DFT results

Formula & Space group & System & Method & Result \\
\hline
YAP (yttrium monoaluminate) & - & - & r2SCAN & depth of the self-trapped hole's level 1.53 eV; hole self-trapping energy 0.495 eV \\
FeAlO3 & R-3 & - & r²SCAN+U & shear modulus 118 GPa; Young's modulus 303 GPa \\
In2Cr3O8 & C2/m & - & r²SCAN+rVV10 & density 5.95 g/cm³; energy above competing phases 24 meV/atom; cohesive energy 5.21 eV/atom \\
Ti16BN15 & Im-3m & spin-unpolarized & r2SCAN & density 5.35 g/cm³; cohesive energy 6.64 eV/atom; states at Fermi level 0.416 per eV per atom \\